First-principles data

- trigonal Ta7Pb2C6 (space group P-3m1): DFT-r2SCAN mass per unit volume 13.62 g/cm³, cohesive energy 7.67 eV atom⁻¹, density of states at the Fermi energy 0.281 per eV per atom